First-principles data

gaseous Ni(NMe2)2, name: bis(dimethylamido)nickel
functional: B2GP-PLYP-D3(BJ)//ωB97X-D3(BJ)
remark: not checked against measurements
E(neutral) − E(anion) at the anion's equilibrium geometry: 1.96 eV

BaCd (Pm-3m), r2SCAN structure
functional: HSE06 + Boltzmann transport with a constant mean free path
remark: the same calculation in r2SCAN missed its lab check
normal Hall coefficient at 295 K (low field, negative for n-type conduction): 1.97 ×10⁻¹⁰ m³/C

nickel at the Σ3 (111)[11̄0] symmetric tilt grain boundary in fcc copper, substituting for Cu on the boundary plane, one solute atom per 0.66 nm²
functional: r2SCAN
remark: this method missed its lab check
dopant or impurity segregation energy, bulk Cu substitutional site as zero (negative if trapped): 0.03 eV

monoclinic (P21/c) HfO2 with Nd on 12.5% of the cation sites and compensating vacancies on 3.12% of the O sites, stress-free, one quasi-random Hf28Nd4O62 cell
functional: HSE06 on r²SCAN+rVV10 geometries
remark: not checked against measurements; the polar phase is strongly distorted
E − E_Pca2_1: -34.2 meV per formula unit

bond scission of adsorbed SiHF₃ that gives SiHF₂* and F* on rhodium (211)
functional: optB88-vdW//rev-vdW-DF2
remark: not checked against measurements
ΔE of reaction with adsorbates at infinite separation: 0.14 eV

the reaction CH3CCHCCH3* → CH3CCHCCH2* + H* on Al-terminated RuAl(100)
functional: rev-vdW-DF2
TS C···H distance (bond cleavage): 1.81 Å
abs(ν_imag) at the TS, rigid slab: 756 cm⁻¹
transition-state net Bader charge of the adsorbate: -2.40 e
ZPE correction to the forward barrier: -0.15 eV

InGaZnO4 (P2/m), Al on Ga's site next to a vacancy of O, with its cations ordered, on the O site with 1 Ga + 3 In neighbours at a mean 2.15 Å, net spin 0 μB at charge +2 and 1 μB at charge +1
functional: HSE06
remark: one charge is never the lowest (negative U); the pair isn't bound at some charges
E(+/2+) - E_VBM: 2.88 eV
E_CBM - E(+/2+): 0.14 eV

gallium(III) phosphide, gallium–phosphorus divacancy, charge +1, spin 1/2, about Cs symmetry, nucleus: Ga with 4 P at 2.35 to 2.38 Å, 2.35 Å from the atom with the most spin
functional: HSE06
remark: the isotropic part lacks core polarization
gallium-69 hyperfine parameter along the principal axis of weakest coupling: -49.4 MHz
intermediate-magnitude principal value of the ⁶⁹Ga hyperfine tensor: -52.5 MHz
principal value of A(⁶⁹Ga) with the greatest magnitude: -56.0 MHz

reaction Ru(Me-amd)2(CO)* → Ru(Me-amd)2* + CO* on Ru/Si-terminated CsCl-type RuSi(110), Me-amd: N,N'-dimethylacetamidinate
functional: harmonic transition-state theory on RPBE//rev-vdW-DF2
log10 of the forward rate coefficient in s⁻¹ at 200 °C: 0.1
log10 of the forward rate coefficient in s⁻¹ at 300 °C: 2.4
log10 of the forward rate coefficient in s⁻¹ at 400 °C: 4.1
lg(k_rev/s⁻¹) at 300 °C, site-normalised, unit coverages: -1.8

Si(100)-(2×1), with one OH and one H on each dimer, and every OH on the same side of the row, reaction BuSH → SBu* + H* (by S-H scission, opening one of the surface's Si-Si bonds; BuSH = butanethiol), 1.18 nm² cell, gas at 10 Pa
functional: transition-state theory on ωB97M-V//r²SCAN+rVV10
remark: r2SCAN+rVV10 missed its lab check on sticking probabilities; the product can fall back, so it assumes a further step that takes 1 s; with estimated vibrations
log10 of the net rate per site in s⁻¹ at 150 °C, ignoring competing reactions: -16.4
log10 of the net rate per site in s⁻¹ at 250 °C, ignoring competing reactions: -13.6
log10 of the net rate per site in s⁻¹ at 350 °C, ignoring competing reactions: -11.9
log10 of the net rate per site in s⁻¹ at 450 °C, ignoring competing reactions: -12.0

bare (1̄11) surface of monoclinic ZrO₂, N atom (bonded to 2 C and Hf; one of 2 alike) of intact adsorbed Hf(NMe2)4, coverage 0.75 per nm²
functional: r²SCAN ΔSCF on r²SCAN+rVV10 geometries
remark: not checked against measurements
shift of the nitrogen 1s binding energy from that of nitrogen bonded to 2 C and one Hf in tetrakis(dimethylamino)hafnium vapour: -0.71 eV
initial-state contribution to the N 1s core-level shift relative to N bonded to 2 C and Hf in gas-phase Hf(NMe2)4: 0.25 eV
final-state contribution to the N 1s binding energy shift relative to N bonded to 2 C and Hf in gas-phase Hf(NMe2)4: -0.96 eV

a-HfO₂ slab with 6.7 surface OH per nm², reaction O-H* + Hf(OtBu)4 → O-Hf(OtBu)3* + tBuOH (Hf(OtBu)4 = tetrakis(tert-butoxo)hafnium), 2.39 nm² cell
functional: r²SCAN+rVV10
remark: not checked against measurements; includes a surface proton's move; one patch of a glass that a learned potential made
reaction energy with the products still adsorbed, referenced to the separated reactants: -2.23 eV
overall reaction energy, separated reactants to separated products: -1.41 eV
byproduct desorption energy, E_des: 0.82 eV

Hf vacancy on Al-terminated D022 Al3Hf(112), top atoms shifted to the lowest form found in the cut's own cell
functional: r2SCAN
remark: not checked against measurements
effective formation energy at 300 °C relative to the stoichiometric bulk crystal: 0.27 eV

gas-phase reaction GeCl3(OiPr) → GeCl3(OH) + propene
functional: CCSD(T)//PBE0-D3(BJ)
remark: not checked against measurements
enthalpy change of the reaction at 298 K: 66.3 kJ/mol

interstitial hydrogen in amorphous In₂O₃, 180-atom sample no. 7
functional: r2SCAN
remark: a learned potential made the glass; not checked against measurements
mean relative energy of all O-site configurations vs. the lowest-energy structure found, charge +1: 0.96 eV
standard deviation of the O-site energies, all sites, +1 charge state: 0.40 eV

breaking of the Si-O bond in a cluster model of SiO₂, Si(OSiH₃)(OH)₂-OSiH₃, on reaction with HF in the aqueous phase, 1 further explicit water, etchant at 1 mol/L, associative path
functional: LC-ωPBE-D3(BJ)/SMD//B3LYP-D4
remark: this method missed its lab check
maximum Gibbs energy rise from the reactants or any minimum to a later transition state at 25 °C: 83.8 kJ/mol
log10(k_Eyring/s⁻¹) per bond at 25 °C with 1 mol/L etchant: -1.9

4H-SiC (P63mc), interstitial Rh, net spin 2 μB at charge +1 and 1 μB at charge 0, in a metastable form at charge +1
functional: HSE06
remark: such values missed their lab check
E(q = +1, Req of q = 0) − E(q = +1, Req of q = +1): 0.47 eV
Huang–Rhys S of the final charge state +1 after a vertical transition at the geometry of charge state 0: 18
effective phonon energy ħΩ in charge state +1, along the +1/0 configuration coordinate: 22 meV
E(q = 0, Req of q = +1) − E(q = 0, Req of q = 0): 0.67 eV
Huang–Rhys S of the final charge state 0 after a vertical transition at the geometry of charge state +1: 15
effective phonon energy ħΩ in charge state 0, along the +1/0 configuration coordinate: 41 meV

initially clean, siloxane-capped alpha-quartz SiO₂(0001) after adsorption of 4.9 × 10¹⁴ HBr molecules/cm², 1.44 nm² cell
functional: r²SCAN+rVV10
remark: a rebuilt layer, which a real surface needn't reach
N_broken (back bonds, per cell): 14

CH₃F adsorbed on the fluorinated α-Al₂O₃(0001) surface with a bridging F density of 15.3 nm⁻², coverage 0.73 per nm², intact
functional: HSE06-D3//r²SCAN+rVV10
remark: not checked against measurements
electronic adsorption energy ΔE_ads, exothermic negative: -0.18 eV

ZrO₂:Y (Pca2₁, 6.25% cation-site substitution, 1.56% of O sites vacant for charge balance), (001) film at -3% biaxial strain, one quasi-random Zr30Y2O63 cell, single domain, axis 1 the long one and 3 along the polarization as counted from fluorite
functional: LDA
remark: not checked against measurements; functionals disagree widely
d33,f along the film normal: -2.08 pm/V

gas-phase dissociation HfMe(NMe2)2 → HfMe(NMe2) + NMe2
functional: PBE0-D3(BJ)//ωB97X-D3(BJ)
remark: not checked against measurements; the spin-orbit correction may lower a closed shell slightly too much
bond cleavage energy at 0 K: 3.91 eV

MoCl5 adsorbed on Mo(110) precovered with 5.3 Cl per nm², 1.12 nm² cell
functional: r²SCAN+rVV10//rev-vdW-DF2
remark: the same calculation in rev-vdW-DF2 missed its lab check on clean surfaces; the layer rearranges into a higher form than its reference, and a lower one may exist; it may split as it lands
adsorbate binding energy (negative = attractive): -5.12 eV

a 4-atom Mo cluster on Ir(111), lowest flat-lying form
functional: r²SCAN+rVV10
r_min(Mo-Mo) within the cluster: 2.49 Å
shortest adsorbate–Ir(surface) distance: 2.51 Å
net Bader charge of the cluster: 1.97 e
net spin magnetisation of the cluster by Hirshfeld partitioning: 0.4 Bohr magnetons
cluster adhesion energy referenced to the unrelaxed gas-phase cluster in its supported shape (positive means bound): 14.02 eV

SrTiO₃ in the perovskite structure with 2 La and 2 Al substituting for Sr and Ti, respectively, per 8 f.u., one quasi-random cell, stress-free, space group Amm2, pseudocubic axes a ≤ b ≤ c
functional: PBEsol on r²SCAN+rVV10 geometries
remark: this method missed its lab check
optical dielectric constant ε_opt (E ∥ a): 5.80
high-frequency dielectric constant along b: 5.74
ε∞ (E ∥ c): 5.74